First-principles data

compound, space group, case, theory, maximum PM-phase persistent d-shell moment [μ_B], maximum instantaneous local moment of a d shell [μ_B]
orthorhombic Ni7Pd3Fe2, Cmmm, -, PBEsol+DMFT, 2.730, 2.893
Co7Cu, Fm-3m, "Au substituting for Cu, 1 in 4", PBEsol+DMFT, 0.852, 1.625